First-principles data

- PbScInS4 (Pnma), temperature: 300: Boltzmann equation in r2SCAN+rVV10 mean fractional phonon linewidth ⟨Γ/ω⟩ at T = 300 K from vdW-corrected r²SCAN 9.6 %